Calculations on Ca₆O₅F (C2/m) with r2SCAN yield a colour CIELAB (L*) of 11, a colour CIELAB (a*) of 31, a colour CIELAB (b*) of -12 and a colour CIELAB (C*) of 33.

Calculations on MgZr₃Tc₂ (P4/mmm) with r2SCAN yield a colour CIELAB (L*) of 77, a colour CIELAB (a*) of 3, a colour CIELAB (b*) of -1 and a colour CIELAB (C*) of 4.

Calculations on Ti2MoAl3 (Cmmm) with r2SCAN yield a colour CIELAB (L*) of 78, a colour CIELAB (a*) of 1, a colour CIELAB (b*) of 2 and a colour CIELAB (C*) of 2.

Calculations on SrIr₄SnP₂ (P4/mmm) with r2SCAN yield a colour CIELAB (L*) of 72, a colour CIELAB (a*) of 0.00, a colour CIELAB (b*) of -1 and a colour CIELAB (C*) of 2.

With r2SCAN, we obtain for Hf₄Cu₂AsP (Pm) a colour CIELAB (L*) of 70, a colour CIELAB (a*) of 2, a colour CIELAB (b*) of -1 and a colour CIELAB (C*) of 2.

Calculations on LiMgPd2Al2 (P-3m1) with r2SCAN yield a colour CIELAB (L*) of 81, a colour CIELAB (a*) of 9, a colour CIELAB (b*) of 25 and a colour CIELAB (C*) of 26.

With r2SCAN+rVV10, we obtain for In₂SnBi₃ (P2₁/m) a colour CIELAB (L*) of 93, a colour CIELAB (a*) of 0.00, a colour CIELAB (b*) of 0.00 and a colour CIELAB (C*) of 0.00.

Calculations on CaPd₂Bi (Pmmn) with r2SCAN yield a colour CIELAB (L*) of 76, a colour CIELAB (a*) of 0.00, a colour CIELAB (b*) of 5 and a colour CIELAB (C*) of 5.

Calculations on Ta₃Mo₅ (P2/m) with r2SCAN yield a colour CIELAB (L*) of 80, a colour CIELAB (a*) of 2, a colour CIELAB (b*) of 0.00 and a colour CIELAB (C*) of 2.

With r2SCAN+rVV10, we obtain for In₂SnTe₂ (C2/m) a colour CIELAB (L*) of 83, a colour CIELAB (a*) of 0.00, a colour CIELAB (b*) of 0.00 and a colour CIELAB (C*) of 1.

With r2SCAN+rVV10, we obtain for Nb₃S₄ (P3̄m1) a colour CIELAB (L*) of 67, a colour CIELAB (a*) of 0.00, a colour CIELAB (b*) of -3 and a colour CIELAB (C*) of 3.

With r2SCAN, we obtain for RuInSn (P4/nmm) a colour CIELAB (L*) of 70, a colour CIELAB (a*) of 3, a colour CIELAB (b*) of -4 and a colour CIELAB (C*) of 5.

Calculations on TiNb₃Mn₄ (P4/mmm) with r2SCAN yield a colour CIELAB (L*) of 84, a colour CIELAB (a*) of -1, a colour CIELAB (b*) of 0.00 and a colour CIELAB (C*) of 1.

With r2SCAN, we obtain for Ti₄NiRh₃ (P4/mmm) a colour CIELAB (L*) of 71, a colour CIELAB (a*) of 5, a colour CIELAB (b*) of -6 and a colour CIELAB (C*) of 7.

Calculations on HfNiPd (I4mm) with r2SCAN yield a colour CIELAB (L*) of 68, a colour CIELAB (a*) of 5, a colour CIELAB (b*) of 0.00 and a colour CIELAB (C*) of 5.

Calculations on CuSc₅Se₄ (I4/m) with r2SCAN yield a colour CIELAB (L*) of 67, a colour CIELAB (a*) of 4, a colour CIELAB (b*) of 9 and a colour CIELAB (C*) of 10.

With r2SCAN, we obtain for Pt₃Te₂ (C2/c) a colour CIELAB (L*) of 79, a colour CIELAB (a*) of 1, a colour CIELAB (b*) of 4 and a colour CIELAB (C*) of 4.

With r2SCAN, we obtain for FeRh6Ir (Fm-3m) a colour CIELAB (L*) of 91, a colour CIELAB (a*) of 0.00, a colour CIELAB (b*) of 1 and a colour CIELAB (C*) of 1.

With r2SCAN, we obtain for Hf₂AsP (P6₃/mmc) a colour CIELAB (L*) of 74, a colour CIELAB (a*) of 0.00, a colour CIELAB (b*) of 2 and a colour CIELAB (C*) of 2.

Calculations on PtIn₃ (Pnma) with r2SCAN yield a colour CIELAB (L*) of 87, a colour CIELAB (a*) of 0.00, a colour CIELAB (b*) of 0.00 and a colour CIELAB (C*) of 0.00.

With r2SCAN, we obtain for La₆Co₂Al (Immm) a colour CIELAB (L*) of 81, a colour CIELAB (a*) of 1, a colour CIELAB (b*) of 0.00 and a colour CIELAB (C*) of 1.

Calculations on La₄Rh₂Au₅ (P2/m) with r2SCAN yield a colour CIELAB (L*) of 75, a colour CIELAB (a*) of 1, a colour CIELAB (b*) of 0.00 and a colour CIELAB (C*) of 1.

Calculations on Mg4RuIrSn2 (P-6m2) with r2SCAN yield a colour CIELAB (L*) of 74, a colour CIELAB (a*) of -1, a colour CIELAB (b*) of 11 and a colour CIELAB (C*) of 11.

Calculations on Cu₄Au₃Ga₂ (C2/m) with r2SCAN yield a colour CIELAB (L*) of 84, a colour CIELAB (a*) of 4, a colour CIELAB (b*) of 10 and a colour CIELAB (C*) of 11.